DFT results

## the Ru adatom on Ru/Si-terminated CsCl-type RuSi(211), ideal cut
r²SCAN + transition-state theory with r²SCAN vibrations results
remark: this method missed its lab check on pure metals' adatoms; its lowest form is Ru on Si's site plus Si adatom; may include the magnetism of the slab's underside; uses lower magnetic states in which it wasn't relaxed; this ideal face wouldn't be stable in equilibrium
lg D_defect (D in cm²/s, 300 °C, along [011̄]): -17.2
log10 of the surface mass-transport diffusivity δD (cm³/s) at 100 °C along [011̄], stoichiometric crystal: -62.6
log10 of the surface mass-transport diffusivity δD (cm³/s) at 300 °C along [011̄], stoichiometric crystal: -44.0
log10 of the surface mass-transport diffusivity δD (cm³/s) at 400 °C along [011̄], stoichiometric crystal: -38.9

## Pt₂Al₃ [P3̄m1], Al self-interstitial (Alᵢ)
RPBE + transition-state theory with r²SCAN vibrations results
remark: the same calculation in r2SCAN missed its lab check on diffusion in compounds
lg D of the defect itself, ⊥ c, 300 °C, D in cm² s⁻¹: -10.1

## the Al adatom on Al-terminated C2/m CuAl(110), ideal cut, lowest-energy termination, cell with β = 125°
PBEsol + transition-state theory with r²SCAN vibrations results
remark: the same calculation in r2SCAN missed its lab check on pure metals' adatoms; this ideal face wouldn't be stable in equilibrium; the path runs obliquely to this direction
log10 of the in-plane defect diffusivity perpendicular to [11̄0] in cm²/s at 300 °C: -6.0

## Si vacancy on Ni/Si-terminated δ-Ni2Si(101), unreconstructed surface, lowest-energy termination
RPBE + transition-state theory with r²SCAN vibrations results
remark: the same calculation in r2SCAN missed its lab check on pure metals' adatoms
lg D_defect (D in cm²/s, 300 °C, along [010]): -14.2
log10 of the surface mass-transport diffusivity δD (cm³/s) at 100 °C along [010], stoichiometric crystal: -38.2
log10 of the surface mass-transport diffusivity δD (cm³/s) at 300 °C along [010], stoichiometric crystal: -28.1
log10 of the surface mass-transport diffusivity δD (cm³/s) at 400 °C along [010], stoichiometric crystal: -25.3

## Al₂Ti [Cmmm], Al–Ti vacancy pair, a < b setting
PBEsol + transition-state theory with r²SCAN vibrations results
remark: the same calculation in r2SCAN missed its lab check on diffusion in compounds; a lower path may exist
log10 Dd ∥ c (defect diffusivity in cm²/s, T = 300 °C): -16.7

## the Ru vacancy on hcp Ru(10-11), ideal cut, lowest-energy termination
RPBE + transition-state theory with r²SCAN vibrations results
remark: the same calculation in r2SCAN missed its lab check on pure metals' adatoms
lg D_defect (D in cm²/s, 300 °C, along [010]): -10.8
decimal logarithm of the thickness-weighted surface mass diffusivity δD in cm³/s at 100 °C, [010] direction: -38.1
decimal logarithm of the thickness-weighted surface mass diffusivity δD in cm³/s at 300 °C, [010] direction: -28.0
decimal logarithm of the thickness-weighted surface mass diffusivity δD in cm³/s at 400 °C, [010] direction: -25.2

## Zr adatom on ZrSi(010) (CrB-type, Si-terminated), unreconstructed surface, lowest-energy termination
RPBE + transition-state theory with r²SCAN vibrations results
remark: the same calculation in r2SCAN missed its lab check on pure metals' adatoms; uses lower magnetic states in which it wasn't relaxed
log10 of the in-plane defect diffusivity perpendicular to [001] in cm²/s at 300 °C: -4.5
lg(δD) for surface mass transport, δD in cm³/s, T = 100 °C, across [001], stoichiometric crystal: -46.0
lg(δD) for surface mass transport, δD in cm³/s, T = 300 °C, across [001], stoichiometric crystal: -33.3
lg(δD) for surface mass transport, δD in cm³/s, T = 400 °C, across [001], stoichiometric crystal: -29.7

## Si adatom on YSi(010) (CrB-type, Y-terminated), unreconstructed surface, lowest-energy termination
PBEsol + transition-state theory with r²SCAN vibrations results
remark: the same calculation in r2SCAN missed its lab check on pure metals' adatoms; this ideal face wouldn't be stable in equilibrium
log10 of the in-plane defect diffusivity perpendicular to [001] in cm²/s at 300 °C: -21.5